Computed values

Calculations on a neutral Li interstitial (Li_i) in MnLi2F5 (No. 15) (32-atom cell, chemical potentials of the pure elements) with r2SCAN meta-GGA yield an E_form of -2.78 eV.

With r2SCAN+rVV10, we obtain for ordered Ta0.5Nb1.5C(100) (No. 31) (d_slab = 7.7 Å) an E_vac − EF of 3.46 eV.

With DFT (PBEsol), we obtain for a Co substitutional on Ga (Co_Ga) in a sheet of GaInSTe (1 of 9 replaced) (remark: doubtful: the moment doesn't fit the electron count, so bands are partly filled on this k-mesh) a total magnetic moment per cell of 1 Bohr magnetons and a largest single-site spin moment (m_max) of 0.952 Bohr magnetons.

Calculations on a Se substitutional on N (Se_N) in Zn2Ta3N (No. 213) (1 of 4 replaced) with r2SCAN meta-GGA yield a substitution energy E_sub of 4.53 eV.